DFT results

At the ωB97M-V/SMD//B3LYP-D4 with no outer waters level, [Ca(NH₃)(H₂O)₇]²⁺ dissolved in water (geometry: square antiprism, spin state: singlet) shows an IAO net charge q(Ca) of 1.75 e, an intrinsic atomic orbital charge on the ammonia ligand of 0.04 e, an average H2O ligand charge (IAO) of 0.03 e and a highest IAO charge on any H atom of 0.424 e.
At the LAK on r²SCAN geometries level, an In atom (bonded to 5 O; 2.75 Å from the defect) at interstitial H (charge -1; as a hydroxyl; nearest metals Ga at 2.4 Å, Zn at 2.6 Å, In at 2.7 Å, Ga at 2.8 Å and In at 2.9 Å) in a-In–Ga–Zn–O with cation ratio In:Ga:Zn = 3:2:1 (remark: such values missed their lab check, which had only other elements; a learned potential made the glass; it may ionize in a larger cell; metals trap two of the electrons, and in HSE06 such forms are almost never as stable as charge +1) shows a quadrupole coupling constant C_Q of ¹¹⁵In of -144 MHz.
According to r2SCAN, the (Cᵢ–Sc_Si) defect complex in 4H-SiC (4H polytype, charge -1, Cs symmetry, local vibrational mode: the 2nd highest of 3, mainly a stretch of Si-C) (remark: may lie within the host's longitudinal optical band) has a mode kinetic energy fraction on the defect C of 0.39, a fractional contribution to the mode kinetic energy from one C neighbor 1.35 Å from the defect's C of 0.23, a squared amplitude of the normalized mass-weighted eigenvector on a Si atom 1.72 Å from the defect C of 0.17, a kinetic energy fraction of the mode localized on a C atom near the defect of 0.04 and an angle between the c axis and the displacement of the defect C atom of 23 degrees.
At the LAK ΔSCF on r²SCAN geometries level, an O atom (of a hydroxyl; neighbours Ga at 2.12 Å (which has 6 O), In at 2.18 Å (6 O), In at 2.33 Å (6 O); H at 0.978 Å; 0.98 Å from the defect) at interstitial H (charge +1; as a hydroxyl; nearest metals In at 2.6 Å, In at 2.8 Å, Ga at 2.8 Å, In at 2.9 Å and Ga at 3.1 Å) in a-In–Ga–Zn–O with cation ratio In:Ga:Zn = 2:1:1 (remark: a learned potential made the glass; without the cell's charged background, about 0.2 eV higher per unit of positive charge) shows an O 1s binding energy relative to the average for oxygen in the defect-free film of 2.22 eV.
According to PBE0-D3(BJ)/SMD//B3LYP-D4 with 12 explicit outer waters, the aqueous-phase ligand substitution [Ba(H₂O)₉]²⁺ + Cl⁻ → [BaCl(H₂O)₇]⁺ + 2 H₂O (remark: the same calculation in ωB97M-V/SMD missed its lab check; the method's mean absolute error on like measurements is 2.2 log units; a structure keeps a stray imaginary mode) has a log₁₀ K_bind (25 °C) of -1.4.
According to r2SCAN, O-deficient site (V_O) with added H close to the a-Al₂O₃/a-InGaZn₄O₇ interface (d_int = 0.1 Å (in a-Al₂O₃, from interface #1)) (remark: one site in one model; a nearby site is lower; a lower state of another sort isn't counted; a lower structure may be missing; not checked against measurements) has a binding energy of H relative to interstitial H at 4.5 Å into the amorphous Al₂O₃, positive for bound, EF at the a-InGaZn₄O₇ CBM of -0.58 eV.
According to LAK + Boltzmann transport with a constant relaxation time, InCa₂N in Cmcm (crystal structure from r2SCAN, cell edges a, c, b in order of increasing length) (remark: the same calculation in r2SCAN missed its lab check on Hall coefficients for a constant mean free path; so anisotropic that a polycrystal's value can lie far from the mean; numerically unsure, as it hardly conducts in one direction) has an ordinary Hall coefficient R0 at 295 K in a weak field parallel to a (negative for electron-like carriers) of 5.72 ×10⁻¹⁰ m³/C, an ordinary Hall coefficient for B ∥ b and ωcτ ≪ 1 at 295 K (RH < 0 for electrons) of 4.87 ×10⁻¹⁰ m³/C, a weak-field ordinary Hall constant at 295 K for a c-axis field (positive if hole-like) of 2.38 ×10⁻¹⁰ m³/C and an ordinary Hall coefficient R0 in the weak-field limit at 295 K, averaged over directions (negative for electron-like carriers) of 4.32 ×10⁻¹⁰ m³/C.
According to HSE06, the (V_O–Ge_La) defect complex in A-La₂O₃ (ground-state structure at each charge state q) (remark: not checked against measurements) has a defect level E(+1/-1) − Ev, hydrostatic strain with ΔV/V₀ = -1.5% of 4.131 eV, a defect level E(+1/-1) − Ev, hydrostatic strain with ΔV/V₀ = +1.5% of 4.077 eV, an ε(+1/-1) − E_VBM at -2% biaxial (001) strain of 4.300 eV, an ε(+1/-1) − E_VBM at +2% biaxial (001) strain of 3.819 eV, a Fermi level above EV at which the stable charge state changes between +1 and -1, for the lowest-energy defect orientation at -1% strain under uniaxial stress along [100] of 4.093 eV and a Fermi level above EV at which the stable charge state changes between +1 and -1, for the lowest-energy defect orientation at +1% strain under uniaxial stress along [100] of 4.066 eV.
According to r2SCAN, oxygen vacancy in amorphous Ga–Zn–O (Ga:Zn = 2:1) (168-atom cell, configuration 7) (remark: a learned potential made the glass; not checked against measurements; corrected for the glass's own relaxation) has a macroscopic migration barrier, highest saddle on the easiest long-range path minus deepest-site energy, q = +2 of 1.65 eV.
At the RPBE on rescaled r²SCAN geometries level, a free-standing 0.43 nm diameter [2-1-10] nanowire of WC in P6̄m2 (periodic W₂C₂ cell of 4 atoms, current parallel to the wire, at 300 K) (remark: not checked against measurements; partly reconstructed from the ideal cut) shows a ballistic conductance at E − EF = -0.2 eV of 2.00 G₀, a ballistic conductance at E − EF = -0.1 eV of 2.60 G₀, a ballistic conductance at E − EF = +0.1 eV of 3.00 G₀ and a ballistic conductance at E − EF = +0.2 eV of 2.99 G₀.
At the transition-state theory on r²SCAN+rVV10 level, the reaction Si-N + H2O → Si-OH + H-N of one molecule with one Si-N bond in amorphous silicon nitride with excess silicon and 13 at.% incorporated H (SiN:H, simulated as Si₅₂N₅₆H₁₆) (one typical site, r(Si–N) = 1.75 Å, CN of attacked Si = 1 H + 3 N, CN of leaving N = 3 Si, θ(Si–N–Si) = 108°, 125° from the reacting bond) (remark: not checked against measurements; the glass is a bond-switching model; other bonds change too; the attacked bond doesn't fully break; no tunnelling or back reaction) shows a lg A at 25 °C (prefactor A in s⁻¹, incl. ZPVE contribution) of 14.7, a common logarithm of the rate constant in s⁻¹ at T = 400 °C, given a molecule neighboring the bond of -0.3, a decadic logarithm of the rate in s⁻¹, normalised per bond, with the dissolved molecules in equilibrium with 1 bar of gas at 400 °C of -4.4, a lg A at 400 °C (prefactor A in s⁻¹, incl. ZPVE contribution) of 13.7, a common logarithm of the rate constant in s⁻¹ at T = 900 °C, given a molecule neighboring the bond of 5.4 and a decadic logarithm of the rate in s⁻¹, normalised per bond, with the dissolved molecules in equilibrium with 1 bar of gas at 900 °C of -0.2.
At the PBE0-D3(BJ)//ωB97X-D3(BJ) level, gaseous TaCl (name: tantalum monochloride) (remark: a ground state's spin is unsure) shows a ΔEel(triplet → quintet) of -0.12 eV.